We ran DFT-r2SCAN on an O atom (bonded to 2 In and 1 Ga; to 2 In, 1 Ga and 1 Zn without the defect; 3.28 Å from the defect) at interstitial H (charge -1; as a hydroxyl; nearest metals Zn at 2.6 Å, Zn at 2.7 Å, Zn at 2.8 Å, In at 2.9 Å and In at 3.3 Å) in amorphous InGaZnO4 (cooled at 270 K/ps) (remark: such values missed their lab check; a learned potential made the glass; metals trap two of the electrons, and in HSE06 such forms are almost never as stable as charge +1; includes a lasting rearrangement of the glass) and found that its quadrupole coupling C_Q of ¹⁷O is 3.16 MHz and its field-gradient asymmetry η is 0.64.